First-principles data

LAK on r2SCAN geometries run on BAs (space group F-43m) doped with Te to 1.1×10²¹ cm⁻³ (3.12% substitution of As), periodic neutral impurities, r2SCAN lattice of the undoped host, spin-orbit coupling neglected (remark: not checked against measurements) finished: root-mean-square matrix element for electron scattering by dopants, multiplied by the cell volume, at wavevector transfer 0.66 Å⁻¹ and 0.01 eV from the band edge = 31 eV Å³